Crystal; Case; Method; Remark; Variation in defect formation energy with Fermi level at the top of the valence band, charge state +2, isotropic volume change of -1.5% [meV]; Variation in defect formation energy with Fermi level at the top of the valence band, charge state +2, isotropic volume change of +1.5% [meV]; Formation enthalpy change of the defect in charge state +2 with -2% equibiaxial strain in the (001) plane, Fermi energy at the valence-band edge [meV]; Formation enthalpy change of the defect in charge state +2 with +2% equibiaxial strain in the (001) plane, Fermi energy at the valence-band edge [meV]; Formation energy relative to the unstrained crystal at -1% strain under [100] uniaxial stress, charge +2, Fermi energy at the valence band edge [meV]; Formation energy relative to the unstrained crystal at +1% strain under [100] uniaxial stress, charge +2, Fermi energy at the valence band edge [meV]
monoclinic HfO2; niobium atom occupying a hafnium lattice site paired with nitrogen at an interstitial site, lowest-energy configuration for each charge state; HSE06; not checked against measurements; -4; -23; -4; -73; -60; 56